Calculated properties

Task: estimate the HSE result for V_O + 2H near the SiO₂/4H-SiC(112̄0) interface (0.6 Å into the amorphous SiO2 from interface 1) (remark: one site in one model; this method missed its lab check).
Answer: Fermi contact coupling of 29Si at the atom carrying the most spin, charge state -1 -665.2 MHz